Calculated properties

crystal & space group & case & theory & remark & result \\
\hline
LiLu$_{2}$O$_{3}$H & #71 & - & MACE-MPA-0 (machine-learned potential) & - & volume 10 Å³ per atom \\
Mo$_{3}$N & #182 & constrained to the Ti$_{3}$N lattice & DFT-HSE06 & - & lowest optical phonon at the zone centre (negative if imaginary) 71.53 cm⁻¹ \\
ZnSnSe & #156 & constrained to the HgSnSe lattice & DFT-PBEsol & without LO-TO splitting & top optical phonon 113 cm⁻¹ \\
half-Heusler TiIrAs & F-43m & at 2 GPa & DD-r2SCANH & - & calculated band gap 1.6 eV \\
K$_{2}$TeBr$_{4}$I$_{2}$ & #12 & - & optB86b-vdW & - & calculated band gap 1.8 eV \\
SrBi$_{2}$O$_{4}$ & #12 & - & DFT-r2SCAN & - & volume 19 Å³ per atom \\
Ga$_{2}$Al$_{2}$BSb$_{5}$ & #160 & - & DFT-HSE06 & - & energy of formation 0.0 eV per atom \\
MoWAl & #107 & - & DFT (LDA) & - & volume 15 Å³ per atom \\
ordered Ga$_{0.25}$Al$_{0.75}$As$_{0.25}$Sb$_{0.75}$ & #160 & uniaxial strain ∥ [1$\bar{1}$00]: +1.5% & DFT-r2SCAN & - & lowest optical phonon at the zone centre (negative if imaginary) 43.21 cm⁻¹ \\
Sb$_{6}$S$_{2}$Se$_{2}$Te$_{5}$ & #12 & - & DFT-r2SCAN & doubtful: it includes the strain energy of another functional's geometry & energy of formation -0.2 eV per atom \\
Zn3SSe2 & P3m1 & - & r2SCAN+D3(BJ)-ATM & - & energy of formation -0.9 eV per atom \\
Y$_{3}$NiIn$_{2}$Al$_{3}$ & #189 & - & DFT-PBEsol & - & density of states within about 0.2 eV of the Fermi level 0.345 states/eV per atom; shear modulus (Hill average) 55.88 GPa; Young's modulus (Hill average) 137.1 GPa; elastic constant C11 140.8 GPa; elastic constant C12 48.83 GPa; elastic constant C13 59.04 GPa \\
KRbSrZn$_{2}$Se$_{4}$ & #8 & - & DFT-PBEsol & - & volume 28 Å³ per atom \\
scheelite hafnium germanate & - & - & DD-RSH-CAM+SOC & - & calculated band gap 7.7 eV \\
ZrNbWPd & Immm & -1% uniaxial strain along [010] & r2SCAN+D3(BJ)-ATM & - & volume 17 Å³ per atom \\
monoclinic AsFCl2 & Cm & under 4.5 GPa & SevenNet-0+D3(BJ) (machine-learned potential) & without LO-TO splitting & top optical phonon 501 cm⁻¹ \\
HfRuN$_{2}$ & #51 & - & DFT-HSE06 & doubtful: it includes the strain energy of another functional's geometry & energy of formation -0.6 eV per atom \\
ordered Sn$_{0.5}$Ge$_{0.4}$Si$_{0.1}$ & #44 & +0.75% [001]/[100] shear strain & DFT-HSE06 & - & energy relative to the unstrained cell 0.224 meV/atom; shear stress 0.337 GPa \\
MgTiAu$_{4}$ & #65 & - & DFT-r2SCAN & - & lowest optical phonon at the zone centre (negative if imaginary) 34.56 cm⁻¹ \\
Sr$_{4}$AsBiO & #107 & - & DFT-HSE06 & - & volume 30 Å³ per atom \\
LaAuGa$_{6}$ & #123 & external pressure of 10 GPa & TM & doubtful: the cell isn't fully relaxed & calculated band gap 0.0 eV \\
HfTiMnCo & P4mm & - & PET-OMat-S (machine-learned potential) & - & lowest optical phonon at the zone centre (negative if imaginary) 106.8 cm⁻¹ \\
AlBN2 & Pmn21 & +3% biaxial strain in the (100) plane & DD-RSH-CAM & - & calculated smallest direct gap 6.783 eV \\
vacancy-ordered double perovskite cesium hafnium chloride & - & - & SG4 & - & volume 32 Å³ per atom \\
Co$_{3}$Ag$_{2}$Cu$_{3}$ & #156 & - & EAM (force field) & - & lowest optical phonon at the zone centre (negative if imaginary) 31.90 cm⁻¹ \\
In$_{3}$P$_{2}$As & #44 & - & DFT-HSE06 & - & calculated band gap 1.0 eV \\
MgYAgAu & #139 & - & HSEsol & - & density of states within about 0.4 eV of the Fermi level 0.435 states/eV per atom; highest zone-centre vibration of the computed cell 226.0 cm⁻¹; energy of mixing from MgYAu2 and MgYAg2 in the P4/mmm structure -12.07 meV/atom \\
SrAg$_{4}$P$_{2}$ & #166 & - & DFT-PBEsol & without LO-TO splitting & top optical phonon 236 cm⁻¹ \\
ordered AlP$_{0.25}$As$_{0.75}$ & #25 & - & AM05 & without LO-TO splitting & top optical phonon 411 cm⁻¹ \\
ordered SbSeI$_{0.75}$Cl$_{0.25}$ & #8 & - & PET-OMat-S+D3(BJ) (machine-learned potential) & - & lowest optical phonon at the zone centre (negative if imaginary) 22.75 cm⁻¹ \\
LaAlSe$_{2}$ & #31 & - & DFT-PBEsol & without LO-TO splitting & top optical phonon 328 cm⁻¹ \\
Tl$_{2}$NaInF$_{6}$ & #87 & - & TASK & - & calculated smallest direct gap 6.103 eV \\